an O vacancy with added H near the interface of SiO2 on Si(001), 0.5 Å into the amorphous SiO2 from interface 1 | HISS (remark: one site in one model; one charge is only metastable; the passivant doesn't stay bonded at the defect; its rebonding leaves an atom further out short of a bond; the same calculation in HSE06 missed its lab check) | (+3/+1) charge transition level above the Si VBM: -1.43 eV | (+2/+1) charge transition level above the Si VBM: -2.90 eV